First-principles data

At the PBEsol level, the band of the bend of CH bonded to two C and Ru (mixed with the C-C stretch of CH bonded to two C and Ru; the 2nd highest in wavenumber of 4 such; 2 modes per cell) at the reacting site after the step O-H* + Ru(EtCp)(dmpd) → O-Ru(EtCp)* + Hdmpd (dmpd = 2,4-dimethylpentadienyl) on HfO₂(-111) (monoclinic, hydroxylated, terminal OH 2.3/nm², bridging OH 2.3/nm²) (cell area 1.3 nm²) (remark: not checked against measurements; the product may have lower forms) shows an IR intensity per cell with the field normal to the surface of 0.1 km/mol.
At the r²SCAN+rVV10 level, the band of the O-H stretch of OH bonded to Hf and Si (one mode per cell) at the reacting site after the step Hf-O-H* + SiH(NMe2)3 → Hf-O-SiH(NMe2)2* + HNMe2 (earlier: HfCl4 binds at O-H and loses Cl as HCl, then H2O replaces the grafted group's Cl with OH, releasing HCl (three times)) on Q³ α-cristobalite SiO₂(101) surface (4.9 SiOH nm⁻²) (cell area 1.6 nm²) (remark: not checked against measurements; the product may have lower forms) shows an IR intensity per cell with the field normal to the surface of 8.2 km/mol.
According to PBEsol, the band of the umbrella of CH3 bonded to C (3 modes per cell) at the reacting site before the step O-H* + O-SiH2(NHtBu)* → (O)2SiH2* + tBuNH2 (earlier: SiH2(NHtBu)2 binds at O-H and loses NHtBu as tBuNH2) on a-InGaZnO₄ with 6.9 surface OH sites per nm² (cell area 1.2 nm²) (remark: not checked against measurements; one small patch, and a learned potential made the glass) has an IR intensity per cell with the field normal to the surface of 17 km/mol.
According to PBEsol, the band of the bend of CH bonded to two C and two Mo (mixed with the bend of CH bonded to two C and Mo; C-C stretch of CH bonded to two C and Mo; the 4th highest in wavenumber of 7 such; 2 modes per cell) at the reacting site before the step C5H5* + H* → CpH (earlier: CpH dissociates at a bond to H) on Mo(110) with no preadsorbed species (cell area 1.1 nm²) (remark: not checked against measurements) has an IR intensity per cell with the field normal to the surface of 1.4 km/mol.
According to r²SCAN+rVV10, the band of the Hf-Cl stretch of Cl bonded to Hf (mixed with the motion of the slab's own bonds; the higher in wavenumber of 2 such; one mode per cell) at the reacting site after the step N-H* + HfCl4 → N-HfCl3* + HCl on fully passivated Si(100)-2×1 with one NH₂ on each dimer atom along one side of the row and one H on each along the other (cell area 1.2 nm²) (remark: not checked against measurements; the product may have lower forms; less sure, as it couples to atoms that were held) has an IR intensity per cell with the field normal to the surface of 30 km/mol.
According to PBEsol, the band of the scissor of NH2 bonded to Hf (mixed with the scissor of NH2 bonded to Si; one mode per cell) at the reacting site before the step N-Hf(NH2)(NMe2)2* + NH3 → N-Hf(NH2)2(NMe2)* + HNMe2 (earlier: Hf(NMe2)4 binds at N-H and loses NMe2 as HNMe2, then NH3 replaces the grafted group's NMe2 with NH2, releasing HNMe2) on (0001)-oriented β-Si₃N₄ with 6.0 NH₂ and 6.0 NH surface species per nm² (cell area 1.5 nm²) (remark: not checked against measurements; rough, from few k-points) has an infrared band strength per cell, summed over the two in-plane axes of 25 km/mol.
At the r²SCAN+rVV10 level, the band of the skeletal bend at C bonded to two C, O and Ru (mixed with the skeletal bend at CH bonded to two C and Ru; the highest in wavenumber of 4 such; one mode per cell) at the reacting site after the step Cu(acac)2 → Cu(acac)* + acac* on Ru(0001) with no preadsorbed species (cell area 1.0 nm²) (remark: not checked against measurements; the product may have lower forms) shows an IR intensity per cell with the field normal to the surface of 5.7 km/mol.